First-principles data

r2SCAN meta-GGA run on TiAlN2 (space group I4_1/amd), S at a vacancy trap on the Al sublattice, S next to 2 N, one Ti atom moved from its own site to a site of Al (remark: not checked against measurements; the small cell strains the interstitial, raising its energy; the lone vacancy reconstructs, with one Ti atom moved from its own site to a site of Al) finished: binding energy of interstitial S to the vacancy (positive if they attract, without zero-point energy) = 1.10 eV, binding energy of interstitial S to the vacancy (positive if they attract, with zero-point energy) = 1.11 eV